First-principles data

| formula | case | theory | remark | reaction enthalpy at 298 K [eV] |
|---|---|---|---|---|
| reaction Ir(hfac)(CO)2(g) + 7/4 O2(g) → Ir(s) + CF3CHO(g) + 3/2 CF2O(g) + 3/2 CO2(g) + 2 CO(g) | hfac: hexafluoroacetylacetonate | ωB97M-V with measured sublimation enthalpies | this method missed its lab check | -6.32 |
| the reaction Ni(tmeda)Cl2(g) + H2O(g) → Ni(s) + tmeda(g) + 1/2 O2(g) + 2 HCl(g) | tmeda: tetramethylethylenediamine | ωB97M-V with measured sublimation enthalpies | this method missed its lab check | 3.63 |
| the reaction WCl6(g) + 3 SiH4(g) → W(s) + 3 SiCl2(g) + 6 H2(g) | - | CCSD(T) with measured sublimation enthalpies | - | -0.25 |
| the reaction MoO2Cl2(g) + 4 CH3OH(g) → Mo(s) + 4 CO(g) + 5 H2(g) + 2 HCl(g) + 2 H2O(g) | - | ωB97M-V with measured sublimation enthalpies | this method missed its lab check | 2.92 |